Calculated properties

- Mn2IrCoGe2 (P-6m2), -2% biaxial strain in the (0001) plane: MACE-MPA-0 (machine-learned potential) energy difference ΔE with respect to the unstrained lattice 15.23 meV atom⁻¹, mean in-plane normal stress in the tension-positive convention -9.295 GPa